DFT results

Calculations on vacancy-mediated migration of osmium in AlN2Ti (space group I41/amd) (ordered compound, not a random alloy, X_N–V_N pair (X = migrating atom)) with r2SCAN meta-GGA yield a Q_Bader(Os), lowest-energy state of -2.63 e, a local magnetic moment on Os in the most stable configuration of 0 Bohr magnetons, a defect-induced volume change upon relaxation, lowest-energy state of 18.7 Å³, a d_min(Os-Al) in the lowest-energy configuration of 2.19 Å, a d_min(Os-Ti) in the lowest-energy configuration of 2.26 Å and a d_min(Os-N) in the lowest-energy configuration of 2.34 Å.
Calculations on an Os_Nb center in niobium mononitride (NbN) (space group P-6m2) with r2SCAN meta-GGA yield a net Bader charge of osmium of 0.57 e, a local magnetic moment on Os of 0.6 Bohr magnetons, a trace of the relaxation volume tensor of -1.0 Å³, a closest Os-N contact of 2.16 Å and a closest Os-Nb contact of 2.79 Å.
Calculations on an Os_Al center in AlMo3 (space group Pm-3n) with r2SCAN meta-GGA yield a net Bader charge of osmium of -1.24 e, a local magnetic moment on Os of 0 Bohr magnetons, a trace of the relaxation volume tensor of 1.9 Å³ and a closest Os-Mo contact of 2.76 Å.
Calculations on vacancy-mediated migration of osmium in rhodium aluminide (RhAl) (space group Pm-3m) (initial configuration Os on Al site plus V(Al), ground-state pair has Os shifted to the Rh site) with r2SCAN meta-GGA yield a QTAIM (Bader) net atomic charge of Os at the saddle point of -0.13 e, a μ(Os) at the transition state of 1.60 Bohr magnetons, a V_rel (saddle point) of 5.3 Å³, a closest Os-Rh contact in the saddle-point configuration of 2.60 Å and a closest Os-Al contact in the saddle-point configuration of 2.84 Å.
Calculations on vacancy-mediated migration of osmium in Al3Ru2 (space group I4/mmm) (substitutional on the Ru site, paired with V_Ru) with r2SCAN meta-GGA yield a QTAIM (Bader) net atomic charge of Os at the saddle point of -3.42 e, a μ(Os) at the transition state of 0 Bohr magnetons, a V_rel (saddle point) of 4.0 Å³, a closest Os-Al contact in the saddle-point configuration of 2.52 Å and a closest Os-Ru contact in the saddle-point configuration of 2.64 Å.
With r2SCAN meta-GGA, we obtain for an Os_i center in zirconium disilicide (ZrSi2) (space group Cmcm) a net Bader charge of osmium of -2.79 e, a local magnetic moment on Os of 0 Bohr magnetons, a trace of the relaxation volume tensor of 18.9 Å³, a closest Os-Si contact of 2.31 Å and a closest Os-Zr contact of 2.94 Å.
With r2SCAN meta-GGA, we obtain for an Os_Ti center in titanium diboride (TiB2) (space group P6/mmm) a net Bader charge of osmium of 0.17 e, a local magnetic moment on Os of 0 Bohr magnetons, a trace of the relaxation volume tensor of -0.5 Å³, a closest Os-B contact of 2.39 Å and a closest Os-Ti contact of 3.03 Å.
With r2SCAN meta-GGA, we obtain for an Os_Cu center in copper (Cu) (space group Fm-3m) a net Bader charge of osmium of -0.41 e, a local magnetic moment on Os of 0 Bohr magnetons, a trace of the relaxation volume tensor of 3.8 Å³ and a closest Os-Cu contact of 2.56 Å.